With r²SCAN+rVV10, we obtain for the reaction O-H* + (O)2Zr(NEtMe)2* → (O)3Zr(NEtMe)* + HNEtMe (later ligand exchange; following O-H* + Zr(NEtMe)4 → O-Zr(NEtMe)3* + HNEtMe and then O-H* + O-Zr(NEtMe)3* → (O)2Zr(NEtMe)2* + HNEtMe; the grafted Zr is bonded to four O of the surface) on monoclinic ZrO$_{2}$($\bar{1}$11) hydroxylated to 4.5 bridging OH/nm² (1.33 nm² cell) (remark: may be largely strain; the initial surface has a lower form) a ZPE correction to the reaction energy, to the separated products of 0.02 eV.
Calculations on the reaction SiH4(g) → SiH3* + H* (dissociative adsorption) at the two atoms of one dimer (bare As and bare As) on adsorbate-free AlAs(001)-c(4×4)β (the dimer is the middle one of its block, 1.28 nm² cell) with r²SCAN+rVV10 (remark: other bonds change too) yield a zero-point energy correction to ΔE$_{rxn}$ (separated reactants → product) of 0.01 eV.
With r²SCAN+rVV10, we obtain for the etch step (*Si)2(*SiH)Si• + SF4(g) → (*Si)2(*SiH)SiF + SF3(g) (the dangling bond taking F from SF4) on H-terminated Si(100)-(2×1) (one H per dimer atom) (1.18 nm² cell) (remark: a structure isn't fully relaxed) a zero-point vibrational energy (ZPVE) correction to the reaction energy, with reactants and products at infinite separation of -0.04 eV.
Calculations on the etch step *Ga + *NH + HF(g) + H2O(g) → *Ga-F + *NH-H + H2O(g) (HF splitting its H-F bond over Ga and NH, with H2O as the proton's relay) on GaN(10-10), with one OH on each top Ga and one H on each top N (0.99 nm² cell) with r²SCAN+rVV10 (remark: other bonds change too) yield a zero-point vibrational energy (ZPVE) correction to the reaction energy, with reactants and products at infinite separation of 0.11 eV.
With r²SCAN+rVV10, we obtain for the etch step CCl4(g) → CCl3 (on 1 Ir) + Cl (on 1 Ir), where the CCl3 is held only through its Cl, with no bond from its C to the surface (CCl4 breaking its C-Cl bond) on bare IrO2(110) (1.20 nm² cell) (remark: a far lower form of the product probably exists) a zero-point vibrational energy correction to the reaction energy, separated reactants to product of 0.02 eV.
Calculations on the etch step (*N)3Si(NH2) + HCl(g) → (*N)2SiCl(NH2) + *NH (HCl breaking the Si-N back bond) on β-Si$_{3}$N$_{4}$(10$\bar{1}$0) surface with 4.5 NH$_{2}$ groups and 4.5 NH groups per nm² (1.32 nm² cell) with r²SCAN+rVV10 yield a change in zero-point energy from the separated reactants to the product of 0.14 eV.
With r²SCAN+rVV10, we obtain for the reaction O-Al(NMe2)2* + H2O → O-Al(NMe2)(OH)* + HNMe2 (co-reactant's ligand exchange; following O-H* + Al(NMe2)3 → O-Al(NMe2)2* + HNMe2; the grafted Al is bonded to one O and one OH of the surface) on α-cristobalite SiO2(101) with 4.9 single silanols per nm² (1.63 nm² cell) (remark: other bonds change too) a ΔE$_{ZPE}$ of reaction, separated products minus separated reactants of 0.09 eV.
With r²SCAN+rVV10, we obtain for the etch step (*Ge)GeHCl2 → *GeCl + GeHCl(g) (GeHCl leaving) on Ge(111):H (1 H per top Ge) (1.25 nm² cell) a ZPE correction to the reaction energy, separated products of -0.08 eV.
Calculations on the ligand transfer F* + AlCl(CH3)2 → Cl* + AlF(CH3)2, which hands Cl to a top Mg atom (originally bonded to 5 F) on (110) surface of MgF$_{2}$ (1.58 nm² cell) with r²SCAN+rVV10 (remark: the ligand ends on another atom) yield a ZPE(separated products) − ZPE(separated reactants) of -0.01 eV.
Calculations on the reaction Ga(CH3)3(g) → Ga(CH3)2* + CH3* (dissociative adsorption; Ga(CH3)2 goes to the N atom and CH3 to the Al atom) at two top atoms that face each other across a trough (bare Al and bare N) on adsorbate-free AlN(10$\bar{1}$0) (1.23 nm² cell) with r²SCAN+rVV10 yield a zero-point vibrational energy (ZPVE) correction to the reaction energy of the product relative to the separated reactants of -0.01 eV.
Calculations on the etch step (*NH)2(*O)Si(OH) + HF(g) + NH3(g) → (*NH)(*O)SiF(OH) + *NH2 + NH3(g) (HF breaking the Si-N back bond, with NH3 as the proton's relay) on amorphous Si$_{2}$N$_{2}$O surface with 1.7 NH$_{2}$/nm², 3.4 OH/nm² and 3.4 NH/nm² (at the Si that starts bonded to O at 1.62, O at 1.66, N at 1.70 and N at 1.73 Å, whose 1.73 Å bond breaks, 1.18 nm² cell) with r²SCAN+rVV10 (remark: its edge-sharing tetrahedra may be unusually reactive; one patch of a glass that a learned potential made; one site of one small amorphous model; the surface is metastable, as it has a lower form) yield a zero-point vibrational energy (ZPVE) correction to the reaction energy, with reactants and products at infinite separation of 0.13 eV.